{"compound": "Pd6/Pt(111)", "system": "unreacted with the surface", "method": "RPBE", "remark": "the same calculation in r2SCAN+rVV10 missed its lab check", "E(heaped or upright) − E(flat-lying) [eV]": 0.69}
{"compound": "m-ZrO2", "system": "Cl_O-Mg_Zr, charge -2, spin 1/2, on the O site with 3 Zr at a mean 2.09 Å, about C1 symmetry, nucleus: Zr with 7 O at 2.03 to 2.28 Å, 3.98 Å from the atom with the most spin", "method": "DD-PBE0 on HSE06 geometries", "remark": "hardly checked against measurements for such a metal; much of the isotropic part may be the PAW potential's error; the isotropic part is numerically unsure by about 3 MHz; the orbital term is left out, and may be large; the isotropic part lacks core polarization", "a_iso(⁹¹Zr) [MHz]": 5.51}
{"compound": "reaction H2* + I* → HI* + H* on Al-terminated Al3Ti(110) precovered with 6.4 I per nm²", "system": "1.4 nm² cell", "method": "optB88-vdW//rev-vdW-DF2", "remark": "the same calculation in rev-vdW-DF2 missed its lab check on clean surfaces' barriers; the layer has a lower arrangement that the search missed; the surface itself rearranges; the clean surface was searched harder than the layer; a reactant or product has no intact minimum", "change in transition-state energy from the clean surface, with both energies relative to the gas [eV]": 0.31}
{"compound": "a free-standing (0001) film of 7 cation layers cut from α (corundum, R-3c) Al2O3", "system": "indexed on a 4.8 × 4.8 × 13.0 Å cell, 2×2 cell, bare, doped with 2 Mg for Al and 1 O vacancy per 78 Å² cell, dopants in the outermost cation layer", "method": "one-shot HSE06 on r2SCAN+rVV10 orbitals and geometries", "remark": "not checked against measurements", "solution energy (taking up rock-salt MgO and giving off corundum) [eV per Mg]": 1.087}
{"compound": "2H-AlN", "system": "Co_Al defect, charge +1, spin 5/2, about C3v symmetry, nucleus: Al with 4 N at 1.89 Å, 4.99 Å from the atom with the most spin", "method": "r2SCAN on HSE06 geometries", "quadrupole coupling constant CQ(²⁷Al) [MHz]": 0.86, "Voronoi spin population of the atom [electrons]": 0.000}
{"compound": "reaction cyclo[CH2CH2CH2CHCH]* → cyclo[CH2CH2CHCHCH]* + H* on Al-terminated Ni2Al3(10-11)", "method": "optB88-vdW//rev-vdW-DF2", "remark": "not checked against measurements", "reaction energy E_rxn, non-interacting separate adsorbates [eV]": -0.07}
{"compound": "amorphous phase of In-Ga-Zn-O with 1:4:1 cation stoichiometry", "system": "Ga atom (bonded to 4 O; 2.47 Å from the defect) at interstitial H (charge -1; as H on metal; nearest metals Ga at 1.6 Å, Ga at 1.6 Å, Ga at 2.5 Å, Ga at 3.1 Å and Ga at 3.3 Å)", "method": "HSE06 on r2SCAN geometries", "remark": "such values missed their lab check; a learned potential made the glass; usually not the lowest form at this charge; includes a lasting rearrangement of the glass", "⁷¹Ga quadrupole coupling C_Q (eQV_zz/h) [MHz]": -15.1}
{"compound": "gaseous GaHCl2", "system": "name: dichlorohydridogallium", "method": "binary-encounter-Bethe (BEB) theory on Hartree-Fock orbitals with an ωB97M-V threshold", "remark": "this method missed its lab check", "peak electron-impact total ionization cross section (TICS) [Å²]": 9.35}
{"compound": "amorphous-state ZrF4", "system": "reaction Zr(NH3)* + NH3(g) → Zr(NH3)2* at a top Zr atom (originally bonded to 6 F), 1.39 nm² cell", "method": "ωB97M-V//r2SCAN+rVV10", "remark": "not checked against measurements; one site of one small amorphous model", "reaction energy of ligand uptake [eV]": -1.38}
{"compound": "hydroxylated tetragonal SrTiO3(001) surface with SrO termination in reconstructed form, carrying OH that bridge two Sr and lattice OH, after 0.8 OH per nm² were exchanged for F", "system": "1.21 nm² cell", "method": "r2SCAN+rVV10", "valence-band maximum (VBM) of the upper half-slab on the absolute vacuum scale [eV]": -5.24, "conduction band minimum of the slab's upper half relative to vacuum [eV]": -2.66}
{"compound": "a-In-Zn-O (cation ratio In:Zn = 5:1)", "system": "O atom (bonded to 2 In and 2 Zn; 2.93 Å from the defect) at an O vacancy holding two H (charge 0; as two H on metals; the missing O was bonded to 3 In; nearest metals In at 2.0 Å, In at 2.3 Å, In at 2.5 Å, Zn at 2.9 Å and In at 3.4 Å)", "method": "r2SCAN meta-GGA", "remark": "such values missed their lab check; a learned potential made the glass", "¹⁷O quadrupole coupling constant (C_Q) [MHz]": -0.94, "ηQ": 0.71}
{"compound": "an O vacancy with added 2 H near the interface of amorphous Al2O3 on SnO(001)", "system": "2.7 Å into the SnO from interface 1", "method": "HSE06+D3(BJ)", "remark": "one site in one model; the passivant doesn't stay bonded at the defect", "total spin magnetic moment (q = +3) [μ_B]": 1, "highest Hirshfeld atomic spin density, on Sn, q = +3 [μ_B]": 0.34}
{"compound": "hexagonal Ru", "space_group": "P63/mmc", "system": "Cl-H pair (Cl off-centre on a vacant Ru site and interstitial H), 96-site supercell, 4.85 Å apart, sharing no host neighbours, Cl beside 3 Ru, H beside 6 Ru", "method": "r2SCAN meta-GGA", "remark": "not checked against measurements; may include binding to the vacancy beside Cl", "E_bind (> 0 attractive, < 0 repulsive) [eV]": -0.028}
{"compound": "baddeleyite-type HfO2", "system": "Sn_Hf-O_i, charge +1, spin 1/2, about C1 symmetry, nucleus: Hf with 8 O at 2.09 to 2.27 Å, 2.16 Å from the atom with the most spin", "method": "r2SCAN on HSE06 geometries", "Voronoi spin population of the atom [electrons]": -0.013}
{"compound": "amorphous phase of In-Ga-Zn-O with 1:2:1 cation stoichiometry", "system": "Ga atom (bonded to 4 O; 2.70 Å from the defect) at an O vacancy holding one H (charge +1; as H on metal; the missing O was bonded to 2 Ga and 1 Zn; nearest metals Ga at 1.6 Å, Zn at 2.6 Å, Ga at 2.7 Å, Ga at 2.9 Å and Ga at 3.1 Å)", "method": "LAK on r2SCAN geometries", "remark": "such values missed their lab check; a learned potential made the glass", "⁷¹Ga quadrupole coupling C_Q (eQV_zz/h) [MHz]": 28.2}
{"compound": "the reactant complex of the gas-phase oxidative addition W(CO)5 + HF → WHF(CO)5", "system": "singlet", "method": "PBE0-D3(BJ)//ωB97X-D3(BJ)", "remark": "not checked against measurements", "enthalpy minus the summed enthalpies of the isolated reactants, all at 298 K [kJ mol⁻¹]": -41.8}
{"compound": "gaseous NiCp", "system": "name: (cyclopentadienyl)nickel", "method": "binary-encounter-Bethe (BEB) theory on G0W0 levels//ωB97X-D3(BJ)", "remark": "not checked against measurements", "total electron ionization cross section at 8 eV [Å²]": 0.160, "total electron ionization cross section at 10 eV [Å²]": 0.840, "total electron ionization cross section at 12 eV [Å²]": 1.67, "total electron ionization cross section at 15 eV [Å²]": 3.40, "total electron ionization cross section at 20 eV [Å²]": 6.53, "total electron ionization cross section at 30 eV [Å²]": 11.2}
{"compound": "reaction Al(CH3)2(Cp)* → Al(CH3)2* + (Cp)* on Al-terminated D023-ZrAl3(110)", "method": "optB88-vdW//rev-vdW-DF2", "remark": "this method puts whole depositions too far uphill", "reaction energy E_rxn, non-interacting separate adsorbates [eV]": -0.20}
{"compound": "(Li, F)-codoped rock-salt MgO (1 Li replacing Mg, 1 F replacing O, 16 formula units)", "system": "lowest arrangement found, stress-free, space group I4mm, pseudocubic axes a ≤ b ≤ c", "method": "r2SCAN+rVV10", "remark": "not checked against measurements", "a-axis length [angstrom]": 4.179, "cell parameter along the b axis [angstrom]": 4.190, "c [angstrom]": 4.190, "formula unit volume Vfu [Å3]": 18.34}
{"compound": "zinc blende AlAs", "system": "Be_Al-Vac_As, charge 0, C3v symmetry, local vibrational mode: the highest of 2, 2-fold degenerate", "method": "r2SCAN meta-GGA", "mode kinetic energy fraction on the defect Be": 0.92, "fraction of the mode's kinetic energy on an As atom 2.22 Å from the defect's Be (largest fraction among 3 such atoms)": 0.02, "fraction of the mode's kinetic energy on an As atom 2.22 Å from the defect's Be (2nd largest fraction among 3 such atoms)": 0.02, "fraction of the mode's kinetic energy on an As atom 2.22 Å from the defect's Be (3rd largest fraction among 3 such atoms)": 0.02}
{"compound": "amorphous phase of In-Ga-Zn-O with 2:1:2 cation stoichiometry", "system": "O atom (bonded to 3 In and 1 Zn; 3.87 Å from the defect) at an O vacancy holding one H (charge -1; as H on metal; the missing O was bonded to 3 In and 1 Zn; nearest metals In at 1.8 Å, In at 2.2 Å, Zn at 2.2 Å, In at 2.3 Å and Zn at 3.7 Å)", "method": "HSE06 on r2SCAN geometries", "remark": "such values missed their lab check; a learned potential made the glass; it may ionize in a larger cell; metals trap two of the electrons, and in HSE06 such forms are almost never as stable as charge +1; the sign means little, as η is near 1", "¹⁷O quadrupole coupling constant (C_Q) [MHz]": 2.31}
{"compound": "4H-SiC", "system": "Si_C-Si_C, in its lowest form at each charge", "method": "HSE06 hybrid DFT", "remark": "not checked against measurements", "relaxation volume at charge +2, Fermi level at the top of the valence band [Å3]": 26.4, "relaxation volume at charge +2, Fermi level at the bottom of the conduction band [Å3]": 27.2, "dΔE_f/dε for (001) in-plane biaxial strain (positive in tension), q = +2, εF = 0 at the VBM [meV/%]": -594, "strain derivative of the defect formation energy for uniaxial stress along [100] (tensile strain positive), charge state +2, EF at the VBM, minimum over defect orientations [meV/%]": -344, "maximum strain derivative of the defect formation energy over orientations, uniaxial tension along [100], charge state +2, Fermi level at the VBM [meV/%]": -17}
{"compound": "parallel bilayer of GaSe-type AlSe on PtSe2 with its upper layer shifted 7/12 of the cell's long diagonal from AbC CaaC stacking", "system": "sites lettered from the bottom, anions in capitals, strained to a common lattice, AbC AbbA is at 1/3", "method": "r2SCAN+rVV10", "remark": "not checked against measurements", "energy relative to AbC AbbA stacking [meV per unit cell]": 6.02, "interlayer distance between facing atomic planes [angstrom]": 3.328, "potential step ΔV (upper minus lower vacuum) [mV]": 153.5}
{"compound": "a-In-Sn-O (In:Sn = 5:1) containing an H_i defect", "system": "155-atom sample no. 2", "method": "HSE06 (relaxed in HSE06)", "remark": "a learned potential made the glass; not checked against measurements; the RPA puts such levels lower in energy; corrected for the glass's own relaxation", "thermodynamic transition level (+1/-1) below EC (most favorable site per charge state, only hydride configurations at q = -1) [eV]": -1.34, "energy separation EC − ET for the +1/-1 transition between the lowest-energy sites of the two charge states [eV]": -1.00}
{"compound": "SiO2 on Si(001)", "system": "Si dangling bond (backed by three Si, a centre of the Pb family) near the interface, 0.9 Å into the Si from interface 1, total charge 0, reaction: Si-H + H2O → Si-OH + H2", "method": "RPBE", "remark": "one path at one site in one model; not checked against measurements", "reverse energy barrier [eV]": 1.90}
{"compound": "low-cristobalite SiO2(101) with 4.9 single silanol groups per square nanometre", "system": "reaction O-Sb(OEt)2* + Sb(SiMe3)3 → O-Sb(OEt)(Sb(SiMe3)2)* + SiMe3(OEt) (ligand swap with a co-reactant; following O-H* + Sb(OEt)3 → O-Sb(OEt)2* + EtOH; the grafted Sb is bonded to one O of the surface), 1.63 nm² cell", "method": "r2SCAN+rVV10", "ZPE(TS) − ZPE(adsorbed state) [eV]": -0.02, "zero-point energy correction to the transition-state energy relative to the separated reactants [eV]": -0.02, "zero-point vibrational contribution to ΔE_ads in the pre-reaction state [eV]": 0.00, "ZPE contribution to the overall reaction energy, with reactants and products both at infinite separation [eV]": 0.02}
{"compound": "cubic RuTi", "space_group": "Pm-3m", "system": "N trapped at a vacancy of Ru, N next to 1 Ru and 4 Ti", "method": "r2SCAN meta-GGA", "remark": "rough, from a coarse k-mesh", "relaxation volume ΔV_rel [Å3]": 0.0}
{"compound": "SiH2I2* → SiH2I* + I* step on Si-terminated NbSi2(10-12) at a CH3O precoverage of 7.8 nm⁻²", "system": "1.53 nm² cell", "method": "optB88-vdW//rev-vdW-DF2", "remark": "the same calculation in rev-vdW-DF2 missed its lab check on clean surfaces' barriers; the saddle has no imaginary mode on a rigid slab; the surface itself rearranges; the layer rearranges into a higher form than its reference, and a lower one may exist; it binds differently on the clean surface", "change in transition-state energy from the clean surface, with both energies relative to the gas [eV]": 3.86}
{"compound": "Al(CH3)2Cl on the Al-precovered (14.3 atoms nm⁻²), Al/Co-terminated CoAl(110) surface", "system": "0.91 nm² cell", "method": "optB88-vdW//rev-vdW-DF2", "remark": "the same calculation in rev-vdW-DF2 missed its lab check on clean surfaces; it may split as it lands", "E_ads (negative if bound) [eV]": -1.68}
{"compound": "hydrogen loss from adsorbed HCOOH (HCOOH* → HCOO* + H*) on the Ir(111) slab carrying 1.9 preadsorbed C5H4Me groups per nm²", "system": "1.61 nm² cell", "method": "harmonic transition-state theory on r2SCAN+rVV10//rev-vdW-DF2", "remark": "the same calculation in rev-vdW-DF2 missed its lab check on clean surfaces' barriers", "base-10 logarithm of the forward reaction rate constant in s⁻¹ at 200 °C": 12.1, "base-10 logarithm of the forward reaction rate constant in s⁻¹ at 300 °C": 12.2, "base-10 logarithm of the forward reaction rate constant in s⁻¹ at 400 °C": 12.3, "log10 of the site-normalized backward rate constant in s⁻¹ at unit coverages, 300 °C": 5.5}
{"compound": "homogeneous gas reaction in which NiCl2 and In(CH3)3 swap ligands to yield Ni(CH3)Cl and In(CH3)2Cl", "method": "collision-limit rate theory on CCSD(T)//ωB97X-D3(BJ)", "remark": "not checked against measurements; no saddle was found, and the real rate may be far lower; the pair may be trapped as a complex", "upper limit to log₁₀ k at 100 °C (high-pressure limit, k in cm³ molecule⁻¹ s⁻¹)": -9.6, "upper limit to log₁₀ k at 200 °C (high-pressure limit, k in cm³ molecule⁻¹ s⁻¹)": -9.6, "upper limit to log₁₀ k at 300 °C (high-pressure limit, k in cm³ molecule⁻¹ s⁻¹)": -9.5, "upper limit to log₁₀ k at 400 °C (high-pressure limit, k in cm³ molecule⁻¹ s⁻¹)": -9.5}
{"compound": "cubic Cu", "space_group": "Fm-3m", "system": "cleavage through a sheet of Bi on Cu sites in the (111) plane, 6.03 Bi per nm² or 1 per 3 primitive cells of the plane, neutral cell, cut between atomic planes 2.06 Å apart", "method": "r2SCAN meta-GGA", "remark": "the guests by themselves already part the crystal", "tensile stress across the cleavage plane when rigidly opened by 2.2 Å [GPa]": 1.66}